First-principles data

Q: What does DFT (r2SCAN) give for a sheet of trigonal GaAl$_{3}$N$_{3}$Sb (space group #156) (1L) (remark: doubtful: the differences between the cells may be largely numerical noise or rounding)?
A: The WF is 4.7 eV.

Task: estimate the HSEsol result for a neutral H vacancy (1-fold site) in Sr2H3B5O11 (space group C2) (42-atom cell).
Answer: calculated max. energy gap near E$_{F}$ 3.626 eV, calculated HOMO-LUMO energy gap ΔE$_{HL}$ 3.626 eV, total magnetic moment per cell 1 μB and largest local magnetic moment (spin contribution) 0.748 μB